Simulation summary

The (010) surface of SnTiO3 (space group P21/m) (7.5 Å film) was studied in r²SCAN+rVV10, where its computed direct gap Eg,dir equals 2.851 eV. Within MGGAC, nickel on the vanadium site (site 1 of 4) in rhombohedral N4TiV2Zr (space group R3m) (doped with 25% nickel) (remark: doubtful: the cells may be in different spin or electronic states, so their differences needn't come from the stated change) is found to have a near-Fermi-level density of states (DOS, window half-width ≈ 0.4 eV) of 0.526 states/eV per atom and a total magnetization of the cell of 6.28 μB. Within AM05, orthorhombic CrV5 (space group Cmmm) is found to have a near-Fermi-level density of states (DOS, window half-width ≈ 0.4 eV) of 1.378 states/eV per atom. Within DFT-r2SCAN, silicon on the aluminum site (site 2 of 5) in tetragonal Al7La2Mg (space group P-4m2) (1 of 28 replaced) is found to have an energy of substitution of 0.49 eV. Within PBEsol+DMFT, the (100) tetragonal AsNdORu surface (space group P4/nmm) (slab thickness = 4.0 Å) is found to have a largest paramagnetic-state d-shell local moment at long times of 0.218 μB and a largest instantaneous d-electron local moment of 1.517 μB. Within GAM, neutral interstitial phosphorus in trigonal As2Ga8P3Sb3 (space group P3m1) (relative to the pure elements, supercell of 48 atoms) (remark: doubtful: it includes the strain energy of another functional's geometry) is found to have a defect formation enthalpy ΔHf of 2.41 eV. Copper on the iridium site in cubic AlCoIrTi (space group F-43m) (1 of 8 replaced) was studied in r²SCAN+rVV10, where its near-Fermi-level density of states (DOS, window half-width ≈ 0.4 eV) equals 0.353 states/eV per atom, its total magnetization of the cell equals 9.92 μB and its largest local spin magnetic moment μ_spin equals 1.399 μB. A neutral missing rubidium atom (6-fold site) in rhombohedral Br6PbRb4 (space group R-3c) (periodic cell with 44 atoms) was studied in DFT-PBEsol (remark: doubtful: the moment doesn't fit the electron count, so bands are partly filled on this k-mesh), where its total magnetization of the cell equals 0.766 μB and its largest local spin magnetic moment μ_spin equals 0.054 μB. A neutral V vacancy in YMnVSi2 (space group I-4m2) (25-atom cell) was studied in DFT-r2SCAN (remark: doubtful), where its near-Fermi-level density of states (DOS, window half-width ≈ 0.4 eV) equals 0.431 states/eV per atom, its spin polarization near the Fermi level equals -14.73 %, its total magnetization of the cell equals 6.754 μB and its largest local spin magnetic moment μ_spin equals 3.310 μB. Within rVV10, the (11-20) trigonal BMg2 surface (space group P-3m1) (slab thickness = 7.8 Å) (remark: doubtful: it includes the strain energy of another functional's geometry) is found to have a surface energy γ of 1.17 J/m². BaCo2O3 (space group P2/m) was studied in DFT-PBEsol (remark: doubtful: it relaxed to a cell whose proportions differ from the given one's by over 8%), where its cell volume per atom equals 14.3 Å³/atom. Within DFT-HSE06, monoclinic AsBa4N2PZn2 (space group Pm) is found to have a lattice parameter along the a axis of 7.141 Å, a b-axis lattice constant of 4.145 Å, a lattice parameter c of 9.124 Å, a calculated density of 5.274 g/cc, an average distance from each atom to its closest neighbor of 2.349 Å and an avg. distance from P to its 2 NNs of 2.438 Å. the (100) tetragonal HfIn3Pd4 surface (space group I4/mmm) (slab thickness = 6.9 Å) was studied in DFT-PBEsol, where its work function φ equals 4.45 eV. Within MS1, tetragonal S4Ti5 (space group I4/m) (remark: doubtful: it includes the strain energy of another functional's geometry) is found to have a formation energy per atom of -1.29 eV per atom. Sr4Cd2Bi3Sb (space group Cm) was studied in vdW-DF-cx (remark: doubtful: it includes the strain energy of another functional's geometry), where its Sr2CdSb2–Sr2CdBi2 mixing energy (Cmc21 endmembers as reference) equals -0.457 meV/atom. Within TASK, lead on the indium site in orthorhombic InLa3O6 (space group Cmc21) (1 of 4 replaced) is found to have a total magnetization of the cell of 1 μB and a largest local spin magnetic moment μ_spin of 0.274 μB.